{"formula": "Zn2SnO4 (P4122) with Sb replacing 12.5% of the Sn atoms, i.e. 1.5×10²¹ Sb atoms per cm³", "case": "periodic charge-neutral doping, pristine r2SCAN lattice constants, SOC not included", "xc": "LAK on r2SCAN geometries", "remark": "the same calculation in HSE06 missed its lab check; the Fermi level is uncertain", "Fermi level above the valence band edge [eV]": 3.508, "rise of the absorption edge [eV]": 1.240}
{"formula": "indium zinc oxide (amorphous, 1 In per 2 Zn)", "case": "Zn atom (bonded to 4 O; 3.00 Å from the defect) at interstitial H (charge -1; as H on metal; nearest metals Zn at 1.6 Å, Zn at 1.9 Å, In at 2.2 Å, Zn at 3.0 Å and In at 3.4 Å)", "xc": "HSE06 on r2SCAN geometries", "remark": "such values missed their lab check; a learned potential made the glass; usually not the lowest form at this charge", "quadrupole coupling C_Q of ⁶⁷Zn [MHz]": 44.4}
{"formula": "V_O near the a-La2O3/a-HfO2 interface", "case": "distance to interface 1 = 5.4 Å, in a-HfO2, Hf coordination number 3", "xc": "hybrid DFT (HSE06)", "remark": "one site in one model; not converged with the cell's size; a lower structure may be missing; this method missed its lab check", "effective correlation energy U (charge +1) [eV]": -0.58}
{"formula": "Mn substituting for Co at the coincidence interface of Si-terminated CoSi2(111) with N-terminated wurtzite AlN(000-1)", "case": "1 solute per 1.10 nm², 9:13 surface unit cell match, twist angle 13.9°, AlN strain 0.7% and 0.7%", "xc": "RPBE", "remark": "not checked against measurements; an idealized interface, with no sites tried inside the AlN", "segregation energy from a substitutional site in bulk CoSi2 (negative if bound) (most stable site) [eV]": -1.09}